Calculated properties

Calculations on Pd3H2 [P-3m1] (element: H) with PBEsol yield an average binding energy of the H atoms of 0.37 eV atom⁻¹ and a volume expansion on H insertion, relative to the empty host of 11.1 %.

With r2SCAN, we obtain for Ba₃Au₂H₈ [No. 139] (element: H) an average binding energy of the H atoms of 0.32 eV atom⁻¹, a volume expansion on H insertion, relative to the empty host of 2.4 %, an energy of the fully H-extracted structure relative to competing phases of 22 meV/atom, an average H binding energy of 0.32 eV and a hull distance of the fully H-depleted structure of 22 meV/atom.

With r2SCAN, we obtain for BaAuH₃ [No. 127] (element: H) an average binding energy of the H atoms of 0.15 eV atom⁻¹, a volume expansion on H insertion, relative to the empty host of 11.7 %, an energy of the fully H-extracted structure relative to competing phases of 27 meV/atom, a magnitude of the volume change on inserting all its H of 11.7 % and an average H binding energy of 0.15 eV.

With r2SCAN, we obtain for Na₂CdH₄ [No. 70] (element: H) an average binding energy of the H atoms of 0.21 eV atom⁻¹, a volume expansion on H insertion, relative to the empty host of 10.5 %, an energy of the fully H-extracted structure relative to competing phases of 7 meV/atom, a magnitude of the volume change on inserting all its H of 10.5 % and an average H binding energy of 0.21 eV.

With r2SCAN, we obtain for EuGaSnH [P3m1] an average binding energy of the H atoms of 0.29 eV atom⁻¹, a volume expansion on H insertion, relative to the empty host of 3.7 %, an energy of the fully H-extracted structure relative to competing phases of 35 meV/atom, a hull distance of the fully H-depleted structure of 35 meV/atom and an average H binding energy of 0.29 eV.

With r2SCAN, we obtain for Ti₃SbH₃ [No. 223] (element: H) an average binding energy of the H atoms of 0.69 eV atom⁻¹, a volume expansion on H insertion, relative to the empty host of 7.3 %, an energy of the fully H-extracted structure relative to competing phases of -35 meV/atom, a magnitude of the volume change on inserting all its H of 7.3 % and an average H binding energy of 0.69 eV.